Calculated properties

DFT-PBEsol run on Mg2HgZn3S6 in Cm, neutral sulfur vacancy defect (VS) (next to 1 Hg, 2 Mg and 1 Zn), 36-atom cell, chemical potentials of the pure elements finished: defect formation energy = 2.34 eV
DFT-r2SCAN run on RuAuZn2 in P4/mmm, neutral antisite ruthenium on the gold sublattice (RuAu), 32-atom cell, chemical potentials of the pure elements finished: defect formation energy = 1.96 eV
DFT-r2SCAN run on FeCo5Ni12 in Cmmm, neutral antisite iron on the cobalt sublattice (FeCo) (site 2 of 3), 36-atom cell, chemical potentials of the pure elements finished: defect formation energy = -0.35 eV
DFT-HSE06 run on Mg2ScCu9 in C2/m, neutral antisite copper on the magnesium sublattice (CuMg), 36-atom cell, chemical potentials of the pure elements (remark: doubtful: it includes the strain energy of another functional's geometry) finished: defect formation energy = 0.56 eV
DFT-HSE06 run on Sr5Ge2Sb in Fmmm, neutral strontium vacancy defect (VSr) (14-fold site), 32-atom cell, chemical potentials of the pure elements (remark: doubtful: it includes the strain energy of another functional's geometry) finished: defect formation energy = 0.90 eV
vdW-DF3-opt2 run on BaSrGa4O8 in P-31m, neutral Li interstitial, 42-atom cell, from the pure elements (remark: doubtful: it includes the strain energy of another functional's geometry) finished: defect formation energy = 0.23 eV
WC run on ZnGaBi in F-43m, neutral zinc vacancy defect (VZn), 24-atom cell, chemical potentials of the pure elements (remark: doubtful) finished: defect formation energy = -0.01 eV
PET-OMat-S (machine-learned potential) run on HfZr2NbZn8 in Cm, neutral antisite zinc on the zirconium sublattice (ZnZr) (next to 1 Hf, 12 Zn and 3 Zr), 36-atom cell, chemical potentials of the pure elements finished: defect formation energy = 0.70 eV
DFT-HSE06 run on BaIr2Ga9 in P6/mmm, neutral iridium vacancy defect (VIr), 24-atom cell, chemical potentials of the pure elements (remark: doubtful: it includes the strain energy of another functional's geometry) finished: defect formation energy = 2.66 eV
BEEF-vdW run on Sr2Zn3Ga4Si in P-4m2, neutral Ga vacancy (site 1 of 3), 30-atom cell, from the pure elements finished: defect formation energy = 0.98 eV
DFT-PBEsol run on Rb4HCl2Br in P2/m, neutral rubidium vacancy defect (VRb) (next to 2 Br, 3 Cl and 1 H), 32-atom cell, chemical potentials of the pure elements finished: defect formation energy = 3.32 eV
mBEEF run on TiTaRuAl5 in P4/mmm, neutral antisite tantalum on the aluminum sublattice (TaAl) (next to 8 Al and 4 Ta), 32-atom cell, chemical potentials of the pure elements (remark: doubtful: it includes the strain energy of another functional's geometry) finished: defect formation energy = 0.02 eV